Calculated properties

[GGA-PBEsol] orthorhombic CoRh (Pmma): theoretical density = 11.10 g cm⁻³, DOS(E_F) = 1.20 per eV per atom